Within DFT-r2SCAN, a near-interface H-decorated Al_Si defect in the polar-face SiO₂/4H-SiC stack (0.6 Å into the 4H-SiC from its (0001) silicon-face interface with SiO₂ (interface 1)) (remark: one site in one model; its depth differs with its charge; this method missed its lab check) is found to have an O-H bond distance, charge state 0 of 0.972 angstrom, a harmonic wavenumber of the O-H stretching vibration for charge state 0 of 3652 cm⁻¹, an O-H stretch wavenumber with anharmonic correction, charge 0 of 3465 cm⁻¹, a harmonic O-D stretching-mode wavenumber in the 0 charge state of 2659 cm⁻¹ and an anharmonic O-deuterium stretching vibrational frequency in the 0 charge state of 2559 cm⁻¹.